First-principles data

Formula	Space group	expt.	Method	Result
orthorhombic Co<sub>2</sub>Si	-	density = 7.28 g/cm³ (273 K)	DFT-r2SCAN	ρ<sub>calc</sub> 7.74 g/cm³; decomposition energy ΔE<sub>d</sub> (compound minus competing phases) 4 meV atom⁻¹; atomisation energy per atom 5.02 eV/atom; D(E<sub>F</sub>) 0.47 per eV per atom
cubic K<sub>2</sub>CoF<sub>6</sub>	Fm-3m, No. 225	-	DFT-HSE06	ρ<sub>calc</sub> 2.99 g/cm³
orthorhombic NaLi<sub>2</sub>AgSe<sub>2</sub>	Ibam, No. 72	-	DFT-r2SCAN	ρ<sub>calc</sub> 3.88 g/cm³; decomposition energy ΔE<sub>d</sub> (compound minus competing phases) 27 meV atom⁻¹; atomisation energy per atom 3.09 eV/atom
triclinic SbPO<sub>3</sub>F<sub>2</sub>	P1, No. 1	-	r²SCAN+D4	ρ<sub>calc</sub> 3.83 g/cm³
Heusler Pd<sub>2</sub>MnAl	-	-	DFT-r2SCAN	ρ<sub>calc</sub> 8.41 g/cm³; decomposition energy ΔE<sub>d</sub> (compound minus competing phases) 17 meV atom⁻¹; atomisation energy per atom 4.47 eV/atom; D(E<sub>F</sub>) 0.41 per eV per atom
C14 ScRu<sub>2</sub>	-	-	DFT-PBE	ρ<sub>calc</sub> 8.34 g/cm³; atomisation energy per atom 6.25 eV/atom; D(E<sub>F</sub>) 1.13 per eV per atom
rock-salt CoO	Fm-3m	density = 6.5 g/cm³ (rocksalt)	r²SCAN+U+rVV10	ρ<sub>calc</sub> 6.50 g/cm³; decomposition energy ΔE<sub>d</sub> (compound minus competing phases) -85 meV atom⁻¹
Ti5CuSn3	P63/mcm	-	DFT-r2SCAN	ρ<sub>calc</sub> 6.82 g/cm³; decomposition energy ΔE<sub>d</sub> (compound minus competing phases) -32 meV atom⁻¹; atomisation energy per atom 4.50 eV/atom; D(E<sub>F</sub>) 0.64 per eV per atom